| compound | space group | case | functional | result |
|---|---|---|---|---|
| ordered Ta<sub>1.5</sub>Nb<sub>0.5</sub>O<sub>5</sub> | Amm2 | under biaxial strain of -0.8% in the (001) plane | PBEsol | maximum distance from Ta to its first-shell neighbors 1.982 Å; lattice strain perpendicular to the (001) planes 0.566 % |
| titanium tantalum niobium nitride (TiTaNbN<sub>3</sub>) | Pmm2 | uniaxial strain ∥ [001]: +1% | PBEsol | maximum distance from Ta to its first-shell neighbors 2.197 Å; average lateral strain -0.215 % |